Simulation summary

rhombohedral Ge<sub>2</sub>MnO<sub>6</sub>Zn in R3, (0001) slab; DFT (r2SCAN); surface energy per unit area 0.69 J/m^2